With r2SCAN, we obtain for Fe5 Ni2 Pd1 Pt2 (No. 123) (ε_biax = -1.2% in the (100) plane) an average DOS within approximately ±0.2 eV of the Fermi level of 0.613 states/eV per atom, a spin polarisation near the Fermi level of -55.43 % and a largest atomic spin magnetic moment of 3.100 μB.
Calculations on PtCuGaAl (F-43m) with WC yield an average DOS within approximately ±0.2 eV of the Fermi level of 0.243 states/eV per atom and a Fermi-surface average of vF of 10.55 10⁵ m/s.
Calculations on Se1 Sn1 (No. 139) with rev-vdW-DF2 yield an average DOS within approximately ±0.2 eV of the Fermi level of 0.076 states/eV per atom.
Calculations on Co1 Mn1 Si1 (No. 189) with r2SCAN yield an average DOS within approximately ±0.2 eV of the Fermi level of 0.452 states/eV per atom, a spin polarisation near the Fermi level of -27.85 % and a largest atomic spin magnetic moment of 3.179 μB. As measured, Co1 Mn1 Si1 (TiNiSi type, Pnma) has an ordered moment of 2.6 μB (for Mn).